Simulation summary

MgCd₃Zn₂Te₃Se₃ (Cm) | WC (remark: doubtful: it includes the strain energy of another functional's geometry) | mixing energy relative to MgCd₃Zn₂Se₆ and MgCd₃Zn₂Te₆ in the Cm structure: 13.70 meV atom⁻¹